[the study of a defect (r2SCAN+rVV10, along one configuration coordinate)] orthorhombic NaAlI4 [Pnma], Te dopant on an I site (TeI): Huang–Rhys parameter S of the defect center = 48.8
[the study of a defect (r2SCAN, along one configuration coordinate)] triclinic Li5Ba6Cu5MgGe4Si2S24 [P1], P dopant on a S site (PS): Huang–Rhys parameter S of the defect center = 10.3
[the study of a defect (r2SCAN, along one configuration coordinate)] triclinic K4Cu2Te2S [P-1], Ni dopant on a Cu site (NiCu): Huang–Rhys parameter S of the defect center = 14.9, width of the acceptor-related luminescence band at room temperature = 0.31 eV
[the study of a defect (r2SCAN, along one configuration coordinate)] SrCuZnGaS4 [P31], P on S's site: Huang–Rhys parameter S of the defect center = 9.1, width of the acceptor-related luminescence band at room temperature = 0.29 eV
[the study of a defect (r2SCAN+rVV10, along one configuration coordinate)] LiAgSiS3 [P21/c], P on S's site: Huang–Rhys parameter S of the defect center = 6.8
[the study of a defect (r2SCAN+rVV10, along one configuration coordinate)] orthorhombic CuAlBr4 [Pna21], Se dopant on a Br site (SeBr): Huang–Rhys parameter S of the defect center = 8.5
[the study of a defect (r2SCAN, along one configuration coordinate)] triclinic KCuZnTiSe3S [P1], P dopant on a S site (PS): Huang–Rhys parameter S of the defect center = 12.3, width of the acceptor-related luminescence band at room temperature = 0.33 eV
[the study of a defect (r2SCAN, along one configuration coordinate)] AgPS [Pnma], Pd on Ag's site: Huang–Rhys parameter S of the defect center = 4.7, width of the acceptor-related luminescence band at room temperature = 0.23 eV
[the study of a defect (r2SCAN, along one configuration coordinate)] orthorhombic TeSeO4 [Ima2], N dopant on an O site (NO): Huang–Rhys parameter S of the defect center = 20.5, width of the acceptor-related luminescence band at room temperature = 0.62 eV
[the study of a defect (r2SCAN+rVV10, along one configuration coordinate)] Ag2CdSnSe3S [Cm], Pd on Ag's site: Huang–Rhys parameter S of the defect center = 9.2, width of the acceptor-related luminescence band at room temperature = 0.23 eV
[the study of a defect (r2SCAN, along one configuration coordinate)] BaPd(SeO3)2 [C2/c], As on Se's site: Huang–Rhys parameter S of the defect center = 13.8, width of the acceptor-related luminescence band at room temperature = 0.54 eV
[the study of a defect (r2SCAN, along one configuration coordinate)] monoclinic Cu2Zn5BeAl2Se4S6 [C2], As dopant on a Se site (AsSe): Huang–Rhys parameter S of the defect center = 9.9, width of the acceptor-related luminescence band at room temperature = 0.29 eV
[the study of a defect (r2SCAN, along one configuration coordinate)] monoclinic CuMgBeAlS4 [Pc], Ni dopant on a Cu site (NiCu): Huang–Rhys parameter S of the defect center = 20.2, width of the acceptor-related luminescence band at room temperature = 0.44 eV
[the study of a defect (r2SCAN+rVV10, along one configuration coordinate)] Mg2CdTeSe2 [Cmc21], Ag on Cd's site: Huang–Rhys parameter S of the defect center = 12.1, width of the acceptor-related luminescence band at room temperature = 0.31 eV
[r2SCAN] trigonal RbKSeO3 [P-3m1], N dopant on an O site (NO): Huang–Rhys parameter S of the defect center = 13.4, width of the acceptor-related luminescence band at room temperature = 0.54 eV
[the study of a defect (r2SCAN, along one configuration coordinate)] orthorhombic Li8Mg3Zn3S10 [Pmm2], P dopant on a S site (PS): Huang–Rhys parameter S of the defect center = 13.7